First-principles data

When the O_{As}–Hᵢ complex in zinc-blende GaAs in F4̄3m, No. 216 (net spin 1 μB at charge +1 and 0 μB at charge 0, in a metastable form at charge 0) is calculated with HISS (remark: one charge is never the lowest (negative U); it has rearranged away from the named sites; one vibration describes it poorly; other motions may carry the capture; from an extrapolated curve; such barriers missed their lab check, and real ones can be far lower), the activation barrier for capture of an electron at charge +1, Marcus model is 0.01 eV.
When an ordered monolayer of the carboxylic acid C12H25NO2 (R-COOH → RCOO* + ½ H2, R = 11-aminoundecyl) on clean silver (111) surface (5.56 molecules per nm², 2 per cell) is calculated with rev-vdW-DF2 (remark: not checked against measurements), the reaction energy per molecule relative to the uncoated surface and gas-phase molecules (negative = favorable) is -1.27 eV, the areal reaction energy ΔE/A (uncoated surface and gas as reference, ΔE < 0 favorable) is -7.1 eV/nm² and the φ (uncoated substrate) is 4.77 eV.
When the reaction H2O(g) → O(surface) + H2(g) on initially bare ZrN(100), after adsorbing 28.6 O per nm² (0.84 nm² cell) is calculated with rev-vdW-DF2//r2SCAN+rVV10 (remark: not checked against measurements; a rebuilt layer, which a real surface needn't reach; the slab may be too thin), the coverage-averaged reaction energy, 0 → this coverage is -0.75 eV.
We ran r2SCAN meta-GGA on an O atom (bonded to 3 In at 2.04 to 2.12 Å) in amorphous In-Zn oxide (In:Zn = 2:1) (defect-free, quenched sample 6) (remark: such values missed their lab check; a learned potential made the glass) and found that its ¹⁷O quadrupole coupling constant (C_Q) is 5.12 MHz and its η_Q is 0.50.
We ran HSE06 ΔSCF on r2SCAN geometries on a Zn atom (neighbours O at 1.92, 2.00, 2.14 and 2.41 Å; H at 1.61 Å; nearest metal Zn at 2.92 Å; 1.61 Å from the defect) at interstitial H (charge -1; as H on metal; nearest metals Zn at 1.6 Å, Zn at 1.6 Å, Zn at 2.8 Å, Zn at 2.9 Å and Zn at 3.2 Å) in a-Ga-Zn-O (cation ratio Ga:Zn = 1:5) (remark: not checked against measurements; a learned potential made the glass; usually not the lowest form at this charge; includes a lasting rearrangement of the glass; without the cell's charged background, about 0.2 eV higher per unit of positive charge) and found that its Zn 2p core-level binding energy shift relative to the Zn average in the defect-free film is -0.25 eV.
We ran r2SCAN meta-GGA on O vacancy near the amorphous HfO₂/amorphous Al₂O₃ interface (5.5 Å into the amorphous HfO2 from interface 1, at a site bonded to 3 Hf, Fermi level at the VBM of amorphous HfO2, against O2 molecules) (remark: one site in one model; not checked against measurements) and found that its E_form(q = 0) is 6.60 eV.
When the gas-phase reaction Hf(CH3)2Cp2 + Si(OH)(OSiH3)3 → Hf(CH3)2Cp(OH) + Si(OSiH3)3(cyclo[CHCHCHCHCH]) (second reactant: a molecular model of a lone silanol; surface modeled: silica) is calculated with PBE0-D3(BJ)//ωB97X-D3(BJ) (remark: not checked against measurements), the ΔH of reaction at 298 K is 97.1 kJ mol⁻¹.
We ran r2SCAN+rVV10 on SiHMe3 adsorbed on θ-TaN(0001), with a full layer of NH in the places of the next N (coverage 1.12 per nm², intact) (remark: an idealized termination) and found that its smallest interatomic distance between non-bonded adsorbate H and surface H atoms is 2.08 Å.